{"compound": "reaction Me-amd* + O* → CH3NC(CH3)NCH2* + OH* on Ru(0001)", "system": "Me-amd: N,N'-dimethylacetamidinate", "method": "r2SCAN+rVV10//rev-vdW-DF2", "remark": "not checked against measurements", "ΔE of reaction with adsorbates at infinite separation [eV]": 0.38}
{"compound": "RhF₆* + B* -> RhF₅* + BF* on Rh (111)", "method": "rev-vdW-DF2", "remark": "this method puts whole depositions too far uphill", "ΔE of reaction with adsorbates at infinite separation [eV]": -3.22}
{"compound": "reaction AlH(Me-amd)* → AlH* + Me-amd* on Al-terminated θ-CuAl2(001)", "system": "Me-amd: N,N'-dimethylacetamidinate", "method": "r2SCAN+rVV10//rev-vdW-DF2", "remark": "this method puts whole depositions too far uphill", "ΔE of reaction with adsorbates at infinite separation [eV]": 0.00}
{"compound": "a-SiO₂ with an OH site density of 4.1 sites/nm²", "system": "reaction [C4H7O2]* + Ru(tmm)(CO)3 → [C4H7O2]Ru(tmm)(CO)2* + CO (Ru(tmm)(CO)3 = tricarbonyl(trimethylenemethane)ruthenium) at a full inhibitor layer of butanoic acid (bound by nPrCOOH + OH* → C4H7O2* + H2O; 3.4 per nm²), less one molecule per cell,, 1.45 nm² surface unit cell", "method": "optB88-vdW//r2SCAN+rVV10", "remark": "not checked against measurements; one patch of a glass that a learned potential made; the slab has a lower form", "E(adsorbed products) − E(separated reactants) [eV]": 0.43}
{"compound": "elementary step CHOH* + * → CH* + OH* on Ni(111)", "method": "r2SCAN+rVV10//rev-vdW-DF2", "remark": "not checked against measurements", "ΔE of reaction with adsorbates at infinite separation [eV]": -1.10}
{"compound": "otherwise clean Ge(001)-2×1 with in-plane strain ε∥ = −1.5%", "system": "reaction Cl* + H* → HCl(g) (recombinative desorption) at the two atoms of one dimer (Ge-Cl and Ge-H), surface cell area 2.48 nm²", "method": "RPBE//r2SCAN+rVV10", "remark": "not checked against measurements", "energy change of reaction, final state = separated products [eV]": 1.25, "pre-desorption reaction energy (to adsorbed products) [eV]": 1.30, "E_des of the gaseous product [eV]": -0.05}
{"compound": "reaction Al(CH₃)₂BrCl* + ScBr₂* → Al(CH₃)BrCl* + Sc(CH₃)Br₂* on the Al/Sc-terminated Al₃Sc(111) surface", "method": "optB88-vdW//rev-vdW-DF2", "remark": "this method puts whole depositions too far uphill", "ΔE of reaction with adsorbates at infinite separation [eV]": -0.43}
{"compound": "buckled-dimer p(2×2) phase of the clean Si₀.₅Ge₀.₅ (100) face", "system": "reaction Ge2H6 → GeH3* + GeH3*, 1.22 nm² surface unit cell", "method": "r2SCAN+rVV10", "remark": "not checked against measurements; one random arrangement of the alloy", "E(adsorbed products) − E(separated reactants) [eV]": -2.19}